bismuth grain-boundary diffusion along the CSL Σ5 (310)[001] symmetric tilt boundary in face-centred cubic rhodium by DFT (PBEsol) (remark: the same calculation in r2SCAN missed its lab check) → energy of substitutional Bi relative to the lowest-energy Bi configuration there 0.00 eV, E(Bi_Rh + V_Rh pair) − E(most stable Bi state there) 0.56 eV, relative stability of the Bi interstitial/interstitialcy (energy above the lowest-energy Bi state there) 1.02 eV